Simulation summary

Au7 Cu1 (Fm-3m) by DFT-HSE06 (remark: doubtful: it includes the strain energy of another functional's geometry) -> ΔHf -0.01 eV atom⁻¹
Ta2 Ti2 W3 (R-3m) by PET-MAD-S 1.6 (machine-learned potential) -> ΔHf -0.06 eV atom⁻¹